Computed values

Crystal & Case & Functional & Remark & Result \\
\hline
dissociation of adsorbed CH₃CH₂OH into adsorbed CH₃CH₂O and H on PF₃-precovered Ru(0001) (2.9 PF₃ per nm²) & periodic surface cell of 1.02 square nanometres & RPBE//rev-vdW-DF2 & any barrier to entering the layer is left out & ETS relative to the gas-phase reactant 0.88 eV \\
SiH₂Cl₂* → SiHCl₂* + H* step on IrSi(011) with Si termination, axes b < a < c, and 10.2 F per nm² preadsorbed & periodic surface cell of 1.57 square nanometres & rev-vdW-DF2 & this method missed its lab check on clean surfaces' barriers; the layer has a lower arrangement that the search missed; the surface itself rearranges; counts from the reactant's rearranged layer; the search may have missed a lower arrangement of the layer; may include a further rebuilding of the surface & ETS relative to the gas-phase reactant 0.34 eV \\
reaction AlH3(N(CH3)3)* → AlH3* + N(CH3)3* on Al/Rh-terminated RhAl(110) precovered with 15.8 Al per nm² & periodic surface cell of 1.01 square nanometres & rev-vdW-DF2 & this method missed its lab check on clean surfaces' barriers; the barrier may be too high, as the path starts above the reactants' lowest state; the surface itself rearranges & ETS relative to the gas-phase reactant -0.48 eV; ΔETS relative to the clean surface (gas-phase reference for both) 1.80 eV \\
cleavage of SiCl₄* into SiCl₃* and Cl* on CsCl-structured RuSi(110) with Ru/Si termination and 12.3 preadsorbed O per nm² & periodic surface cell of 0.97 square nanometres & r²SCAN+rVV10//rev-vdW-DF2 & the same calculation in rev-vdW-DF2 missed its lab check on clean surfaces' barriers; the layer has a lower arrangement that the search missed; the surface itself rearranges; counts from the reactant's rearranged layer; the search may have missed a lower arrangement of the layer; may include a further rebuilding of the surface; only an estimate, as no saddle converged; DFT didn't follow the whole path & ETS relative to the gas-phase reactant 1.66 eV \\
splitting of SiH₃OC(CH₃)(CHC(CH₃)(O))* on Pt(111) into co-product adsorbates acetylacetonate (acac*) and SiH₃* & acac: acetylacetonate & r²SCAN+rVV10//rev-vdW-DF2 & the same calculation in rev-vdW-DF2 missed its lab check; the path may rise further; it probably has a faster way to split; only an estimate, as no saddle converged; further bonds break past the saddle & ETS relative to the gas-phase reactant -1.58 eV \\
reaction Rh(cod)(Cp)* → Rh(Cp)* + cod* on Rh(211) precovered with 11.2 H per nm² & 1.78 nm² cell, cod: 1,5-cyclooctadiene & r²SCAN+rVV10//rev-vdW-DF2 & the same calculation in rev-vdW-DF2 missed its lab check on clean surfaces' barriers; DFT didn't follow the whole path; the slab's lower magnetic state isn't used & ETS relative to the gas-phase reactant -1.25 eV \\
the reaction HCOOH* → HCO* + OH* on Ir(111) precovered with 7.8 CO per nm² & 1.03 nm² cell & optB88-vdW//rev-vdW-DF2 & the same calculation in rev-vdW-DF2 missed its lab check on clean surfaces' barriers; the layer rearranges into a higher form than its reference, and a lower one may exist; any barrier to entering the layer is left out & ETS relative to the gas-phase reactant 0.14 eV \\
splitting of surface-bound WCl₆ into adsorbed WCl₅ and one chlorine adatom on the silicon-terminated (112) face of tetragonal WSi₂ precovered with 4.8 iodine atoms per square nanometer & periodic surface cell of 1.24 square nanometres & rev-vdW-DF2 & this method missed its lab check on clean surfaces' barriers; the saddle has no imaginary mode on a rigid slab; the layer rearranges into a higher form than its reference, and a lower one may exist & ETS relative to the gas-phase reactant -0.19 eV \\
bond-breaking step MoCl₅* → MoCl₄* + Cl* on aluminum-precovered molybdenum (110), 14.3 Al nm⁻² & periodic surface cell of 1.12 square nanometres & optB88-vdW//rev-vdW-DF2 & the same calculation in rev-vdW-DF2 missed its lab check on clean surfaces' barriers & ETS relative to the gas-phase reactant -4.20 eV \\
Co(CH₂CHCH₂)(CO)₃* → Co(CO)₃* + CH₂CHCH₂* step on Si-terminated CoSi₂(111) already holding 5.4 CH₃* per nm² & periodic surface cell of 1.49 square nanometres & r²SCAN+rVV10//rev-vdW-DF2 & the same calculation in rev-vdW-DF2 missed its lab check on clean surfaces' barriers; the barrier may be far too high, as the path may not begin at the reactant's lowest pose; the surface itself rearranges; a lower path may have been missed & ETS relative to the gas-phase reactant 0.29 eV \\
TaI₅* → TaI₄* + I* on Si-terminated TaSi₂(101̄2) with 11.8 Si/nm² preadsorbed & periodic surface cell of 1.53 square nanometres & optB88-vdW//rev-vdW-DF2 & the same calculation in rev-vdW-DF2 missed its lab check on clean surfaces' barriers; the saddle has no imaginary mode on a rigid slab & ETS relative to the gas-phase reactant -2.04 eV \\
the reaction Al(C2H5)2(EtCp)* → Al(C2H5)2* + (EtCp)* on Al/Ru-terminated RuAl(110) & - & rev-vdW-DF2 & this method missed its lab check & ETS relative to the gas-phase reactant -3.14 eV \\
the reaction SiCl3N(C(CH3)(NCH(CH3)2))(CH(CH3)2)* → iPr-amd* + SiCl3* on Ni/Si-terminated NiSi(010) (axes b < a < c) & iPr-amd: N,N'-diisopropylacetamidinate & rev-vdW-DF2 & this method missed its lab check; the path may rise further; only an estimate, as no saddle converged & ETS relative to the gas-phase reactant -0.31 eV \\
reaction ScCp2Cl* → ScCpCl* + (Cp)* on Al/Sc-terminated Al3Sc(111) precovered with 10.3 Sc per nm² & periodic surface cell of 2.03 square nanometres & optB88-vdW//rev-vdW-DF2 & the same calculation in rev-vdW-DF2 missed its lab check on clean surfaces' barriers; the program warned about an electronic state; DFT didn't follow the whole path & ETS relative to the gas-phase reactant -2.99 eV \\
the reaction SiH2I2* → SiH2I* + I* on Si-terminated Mo3Si(110) precovered with 5.9 I per nm² & 1.35 nm² cell & RPBE//rev-vdW-DF2 & any barrier to entering the layer is left out; only an estimate, as no saddle converged & ETS relative to the gas-phase reactant 2.88 eV \\
step Cu(acac)2* → Cu(CH₃C(O)CHC(CH₂)O)(acac)* + H* on an Al-terminated θ-CuAl₂(001) slab carrying 2.7 preadsorbed CH₃CH(CH₂)CH₃ per nm² & 1.83 nm² cell, acac: acetylacetonate & RPBE//rev-vdW-DF2 & the surface itself rearranges; the layer rearranges into a higher form than its reference, and a lower one may exist; the search may have missed a lower arrangement of the layer & ETS relative to the gas-phase reactant 0.96 eV \\
Al(CH₃)₂Cl(ads) → Al(CH₃)₂(ads) + Cl(ads) on Al-terminated Al₃Ti(110), CH₃CH(CH₃)O-precovered at 3.6 nm⁻² & periodic surface cell of 1.4 square nanometres & rev-vdW-DF2 & this method missed its lab check on clean surfaces' barriers; the saddle has no imaginary mode on a rigid slab; the layer rearranges into a higher form than its reference, and a lower one may exist; any barrier to entering the layer is left out & ETS relative to the gas-phase reactant -0.44 eV \\
the reaction Ni(CH2CHCH2)(Cp)* → Ni(CH2CCH2)(Cp)* + H* on Ni-terminated δ-Ni2Si(100) (axes b < a < c) precovered with 4.8 I per nm² & 1.05 nm² cell & optB88-vdW//rev-vdW-DF2 & the same calculation in rev-vdW-DF2 missed its lab check on clean surfaces' barriers; the barrier may be too high, as the path starts above the reactants' lowest state; the layer rearranges into a higher form than its reference, and a lower one may exist; a lower path may have been missed; any barrier to entering the layer is left out & ETS relative to the gas-phase reactant 0.21 eV \\
the reaction Al(CH3)2Cl* → Al(CH3)Cl* + CH3* on Al/Ir-terminated IrAl(110) precovered with 2.9 PF3 per nm² & 1.02 nm² cell & r²SCAN+rVV10//rev-vdW-DF2 & the same calculation in rev-vdW-DF2 missed its lab check on clean surfaces' barriers; the saddle has no imaginary mode on a rigid slab & ETS relative to the gas-phase reactant -1.87 eV \\
NbBr₅(ads) → NbBr₄(ads) + Br(ads) on Si-terminated NbSi₂(101̄2), N(CH₃)₂-precovered at 3.3 nm⁻² & periodic surface cell of 1.53 square nanometres & optB88-vdW//rev-vdW-DF2 & the same calculation in rev-vdW-DF2 missed its lab check on clean surfaces' barriers; the saddle has no imaginary mode on a rigid slab; the search may have missed a lower arrangement of the layer & ETS relative to the gas-phase reactant -2.41 eV; ΔETS relative to the clean surface (gas-phase reference for both) 0.19 eV \\
reaction SiCl₂I₂* → SiClI₂* + Cl* on Si-terminated ZrSi₂(021) (axes c < a < b) & - & RPBE//rev-vdW-DF2 & the path may rise further; only an estimate, as no saddle converged & ETS relative to the gas-phase reactant 0.53 eV \\
reaction Al(C2H5)2(Cp)* → Al(C2H5)2* + (Cp)* on Al/Cu-terminated η2-CuAl(001) (axes b < c < a) & - & r²SCAN+rVV10//rev-vdW-DF2 & the same calculation in rev-vdW-DF2 missed its lab check & ETS relative to the gas-phase reactant -1.47 eV \\
Si₂Cl₆* dissociation to SiCl₂SiCl₃* and Cl* on the Co/Si-terminated CoSi(100) surface at a preadsorbed Co coverage of 20.5 nm⁻² & periodic surface cell of 1.17 square nanometres & r²SCAN+rVV10//rev-vdW-DF2 & the same calculation in rev-vdW-DF2 missed its lab check on clean surfaces' barriers; the energy of spin polarization is rev-vdW-DF2's; the slab's lower magnetic state isn't used; further bonds break past the saddle & ETS relative to the gas-phase reactant -1.30 eV \\
fragmentation of adsorbed SiH₃N(CH₃)₂ into adsorbed SiH₂N(CH₃)₂ and one hydrogen adatom on the Si-terminated (111) face of C54 TiSi₂ precovered with fluorine at an areal density of 13.2 atoms/nm² & periodic surface cell of 1.36 square nanometres & r²SCAN+rVV10//rev-vdW-DF2 & the same calculation in rev-vdW-DF2 missed its lab check on clean surfaces' barriers; the layer has a lower arrangement that the search missed; the barrier may be too high, as the path starts above the reactants' lowest state; the surface itself rearranges; counts from the reactant's rearranged layer; the top may be too high, as its layer is in a higher form than the reactant's; the search may have missed a lower arrangement of the layer; may include a further rebuilding of the surface; the layer is metastable; any barrier to entering the layer is left out & ETS relative to the gas-phase reactant -0.47 eV \\